{"compound": "CHCCHCHCCH2C* on Ir(100)", "method": "rev-vdW-DF2", "remark": "this method missed its lab check", "E_form using CH4 gas and H2 gas as references [eV]": 5.04}
{"compound": "interstitial O near the interface of amorphous Al2O3 on amorphous InGa3Zn2O8", "system": "3.6 Å into the amorphous Al2O3 from interface 1, bonded to 1 Al + 1 O at charge +1, bonded to 4 Al at charge -2, Fermi level at the VBM of amorphous InGa3Zn2O8, against O2 molecules", "method": "HSE", "remark": "one site in one model; not checked against measurements", "formation energy of the +1 charge state [eV]": 0.17, "formation energy of the 0 charge state [eV]": 1.17, "formation energy of the -1 charge state [eV]": 3.43, "formation energy of the -2 charge state [eV]": 5.49}
{"compound": "Ti(N(CH3)2)Cl adsorbed on Si/Ti-terminated Ti5Si3(0001)", "method": "RPBE//rev-vdW-DF2", "remark": "the same calculation in rev-vdW-DF2 missed its lab check; the program warned about an electronic state", "reaction energy of formation from solid titanium and the gases CH4, NH3, HCl and H2 [eV]": -0.64}
{"compound": "substitutional F on the O site in amorphous Ga-Zn-O (Ga:Zn = 2:1)", "system": "site mean, E_F set to the CBM, μ values = ½E(F2) and ½E(O2)", "method": "HSE06 (relaxed in HSE06)", "remark": "a learned potential made the glass; not checked against measurements", "energy required to form the defect in charge state +1 [eV]": -0.04, "energy required to form the defect in charge state -1 [eV]": 0.44}
{"compound": "SiHI2 on Si-terminated TaSi2(10-12) with 11.8 preadsorbed Si atoms per nm²", "system": "1.53 nm² surface supercell", "method": "optB88-vdW//rev-vdW-DF2", "remark": "the same calculation in rev-vdW-DF2 missed its lab check on clean surfaces", "formation energy taking HI(g), SiH4(g) and H2(g) as reference states [eV]": -2.69}
{"compound": "HCO adsorbed on Ru(0001) precovered with 11.8 O per nm²", "system": "1.02 nm² cell", "method": "rev-vdW-DF2", "remark": "this method missed its lab check on clean surfaces", "formation energy taking CH4(g), H2O(g) and H2(g) as reference states [eV]": 1.92}
{"compound": "CHCCHCH2CHC* on Pt(111)", "method": "rev-vdW-DF2", "remark": "this method missed its lab check", "E_form using CH4 gas and H2 gas as references [eV]": 5.73}
{"compound": "OH adsorbed on (112)-oriented, Si-terminated tetragonal WSi2 after prior adsorption of 12.9 O atoms/nm²", "system": "1.24 nm² surface supercell", "method": "r²SCAN+rVV10//rev-vdW-DF2", "remark": "the same calculation in rev-vdW-DF2 missed its lab check on clean surfaces; the surface itself rearranges; the layer rearranges into a higher form than its reference, and a lower one may exist; may include a further rebuilding of the surface", "E_form using H2O gas and H2 gas as references [eV]": -1.98, "change in adsorption energy relative to the clean surface (positive = weaker binding) [eV]": -0.44}